r2SCAN with spin–orbit coupling run on hexagonal LaInO₃ in P6₃/mmc, electron carriers finished: Seebeck coefficient (1e+18 cm⁻³ doping, 600 K) = -469 uV/K, Seebeck coefficient (1e+19 cm⁻³ doping, 600 K) = -275 uV/K, Seebeck coefficient (1e+20 cm⁻³ doping, 600 K) = -110 uV/K
HSE06 with spin–orbit coupling run on tetragonal CaC₂ in I4/mmm, electron carriers finished: Seebeck coefficient (1e+18 cm⁻³ doping, 600 K) = -558 uV/K, Seebeck coefficient (1e+19 cm⁻³ doping, 600 K) = -361 uV/K, Seebeck coefficient (1e+20 cm⁻³ doping, 600 K) = -175 uV/K, Seebeck coefficient (1e+21 cm⁻³ doping, 600 K) = -50 uV/K
r2SCAN with spin–orbit coupling run on orthorhombic ZrGeTeSe₃ in Cmc2₁, electron carriers (remark: The undoped crystal's own electrons and holes change the coefficient by 10 μV/K or more up to 10¹⁸ per cm³ at 600 K and up to 10¹⁹ at 900 K, and the second set's often at heavier doping and lower temperature too. Those values hang on the gap, and on giving electrons and holes the same relaxation time. r2SCAN usually makes a gap too narrow. HSE06 gives these bands a gap of 0.86 eV) finished: Seebeck coefficient (1e+18 cm⁻³ doping, 600 K) = -508 uV/K, Seebeck coefficient (1e+19 cm⁻³ doping, 600 K) = -399 uV/K, Seebeck coefficient (1e+20 cm⁻³ doping, 600 K) = -213 uV/K, Seebeck coefficient (1e+21 cm⁻³ doping, 600 K) = -64 uV/K
HSE06 with spin–orbit coupling run on BaAg2SiTe3Se in P1, electrons finished: Seebeck coefficient (1e+18 cm⁻³ doping, 600 K) = -452 uV/K, Seebeck coefficient (1e+19 cm⁻³ doping, 600 K) = -267 uV/K, Seebeck coefficient (1e+20 cm⁻³ doping, 600 K) = -103 uV/K
HSE06 with spin–orbit coupling run on orthorhombic Ca₅Al₂Sb₆ in Pbam, free holes finished: Seebeck coefficient (1e+18 cm⁻³ doping, 600 K) = 430 uV/K, Seebeck coefficient (1e+19 cm⁻³ doping, 600 K) = 388 uV/K, Seebeck coefficient (1e+20 cm⁻³ doping, 600 K) = 194 uV/K, Seebeck coefficient (1e+21 cm⁻³ doping, 600 K) = 21 uV/K
r2SCAN with spin–orbit coupling run on trigonal Cs₂HfF₆ in P-3m1, electron carriers finished: Seebeck coefficient (1e+18 cm⁻³ doping, 600 K) = -668 uV/K, Seebeck coefficient (1e+19 cm⁻³ doping, 600 K) = -470 uV/K, Seebeck coefficient (1e+20 cm⁻³ doping, 600 K) = -282 uV/K, Seebeck coefficient (1e+21 cm⁻³ doping, 600 K) = -136 uV/K
r2SCAN with spin–orbit coupling run on orthorhombic NaGe₃P₃ in Pmc2₁, electron carriers finished: Seebeck coefficient (1e+18 cm⁻³ doping, 600 K) = -477 uV/K, Seebeck coefficient (1e+19 cm⁻³ doping, 600 K) = -284 uV/K, Seebeck coefficient (1e+20 cm⁻³ doping, 600 K) = -136 uV/K, Seebeck coefficient (1e+21 cm⁻³ doping, 600 K) = -111 uV/K
r2SCAN with spin–orbit coupling run on YInS2 in R3m, holes finished: Seebeck coefficient (1e+18 cm⁻³ doping, 600 K) = 465 uV/K, Seebeck coefficient (1e+19 cm⁻³ doping, 600 K) = 271 uV/K, Seebeck coefficient (1e+20 cm⁻³ doping, 600 K) = 106 uV/K